Calculated properties

Calculations on LaMnSbO<sub>6</sub> (P312, no. 149) (external pressure of 6 GPa) with HISS yield a net magnetic moment of 0.33 μB/atom. With HSE06, we obtain for LiLu<sub>2</sub>FeO<sub>6</sub> (R-3, no. 148) (parallel (FM) spin order) a net magnetic moment of 0.30 μB/atom.